First-principles data

crystal	symmetry	theory	net spin moment with SOC [μB per formula unit]
Ba2CuIO6	#139	DFT (r2SCAN)	0.14